First-principles data

tetragonal Ti₂Ru₃PtAl₂ (No. 123)
functional: DFT-r2SCAN
volume: 14.1 Å³/atom

CuAuIn2 (P4/mmm), at 10 GPa
functional: DFT-r2SCAN
remark: doubtful
mean Fermi velocity: 10.71 10⁵ m/s